Calculated properties

- NiTcO₃ in R3c: r²SCAN net spin moment 0.00 μ_B/atom
- WPt₃ in I4/mmm: r²SCAN theoretical density 21.02 g cm⁻³, signed distance to the hull of all other phases (positive above) 54 meV atom⁻¹, E_coh 6.50 eV atom⁻¹, electronic DOS g(EF) 0.67 per eV per atom
- Pt₂AgAu in R3̄m: r²SCAN net spin moment 0.00 μ_B/atom
- KCOF₃ (potassium trifluoromethoxide) in Pnma: PBE0 calculated minimum direct energy gap 8.96 eV, theoretical density 2.34 g cm⁻³